{"compound": "Y₅Rh₂Pt", "space_group": "Fmmm", "system": "neutral Pt-on-Rh antisite, 32-atom supercell, referenced to the pure elements", "method": "PET-MAD-S 1.6 (machine-learned potential)", "remark": "doubtful: it relaxed to a cell whose proportions differ from the given one's by over 8%", "formation energy E_f [eV]": -0.89}